Simulation summary

## Pb2HfSnO6 in P4/mmm
SCAN results
calculated band gap: 2.84 eV

## perovskite KZnF3 in Pm-3m, -2% uniaxial strain along [001]
GW (G0W0@PBE) results
calculated band gap: 7.26 eV